DFT results

At the RPBE ΔSCF on r²SCAN+rVV10 geometries level, a surface Cu atom (bonded to 9 Cu, and to Cl of the adsorbate; 0.1 Å above the adsorbate-free surface's top heavy atom; one of 3 alike) beside the adsorbed product of the step HfCl4 → HfCl3* + Cl* on pristine Cu(111) (adsorbate coverage of 1.14 per nm²) (remark: its lab check passed, but had no case like this; the product may have lower forms) shows a Cu 2p3/2 binding energy (referenced to the Fermi level, calibrated to one measured line) of 932.55 eV and a copper 2p3/2 core-electron binding energy shift (ΔCEBE) from the same level in the substrate of -0.26 eV.